We ran r²SCAN on LaSeF (P-6m2) (remark: without LO-TO splitting) and found that its ω_max(Γ) is 304 cm^-1.